Calculated properties

- a free-standing (111) film of 10 cation layers cut from polar orthorhombic (Pca21) HfO2, polar axis c, bare: r2SCAN+rVV10 (remark: this method missed its lab check) relaxation of the metal-layer spacing d_1,2 compared with the bulk crystal (first layer on the positive side of the polarization) 0.2 %, relaxation of the metal-layer spacing d_2,3 compared with the bulk crystal (first layer on the positive side of the polarization) 0.6 %, relaxation of the metal-layer spacing d_3,4 compared with the bulk crystal (first layer on the positive side of the polarization) 0.7 %, relaxation of the metal-layer spacing d_4,5 compared with the bulk crystal (first layer on the positive side of the polarization) 0.7 %, relaxation of the metal-layer spacing d_5,6 compared with the bulk crystal (first layer on the positive side of the polarization) 0.7 %, relaxation of the metal-layer spacing d_6,7 compared with the bulk crystal (first layer on the positive side of the polarization) 0.7 %